| formula | functional | remark | minimum adatom–Re distance in the ground-state adsorption geometry [Å] | h$_{ad}$ at the global-minimum site (zero at the clean surface's outermost atom) [Å] | Bader charge in the most favourable adsorption site [e] | size of the adatom's Hirshfeld spin moment at its lowest-energy binding site [Bohr magnetons] | relative energy of the hcp site with respect to the fcc site [eV] |
|---|---|---|---|---|---|---|---|
| a single Cu adatom on one layer of pseudomorphic Re on Ru(0001) | r2SCAN+rVV10 | the added element's arrangement is assumed | 2.53 | 2.00 | 0.03 | 0.00 | -0.061 |
| Re monomer on Re(0001) | r2SCAN+rVV10 | - | 2.39 | 1.84 | -0.18 | 0.00 | -0.375 |